{"compound": "bare monoclinic HfO2(001)", "system": "F atom (in F3Si; bonded to Si; one of 2 alike) of reacted SiF4 (split into F3Si (on Hf and O) and F (on Hf)), coverage 0.95 per nm²", "method": "r2SCAN ΔSCF on r2SCAN+rVV10 geometries", "remark": "its lab check passed, but had no case like this; the surface is metastable, as it has a lower form; other products may be lower", "F 1s core-level binding energy (CLBE, from the surface's pre-adsorption vacuum level, aligned to one measured peak) [eV]": 693.18}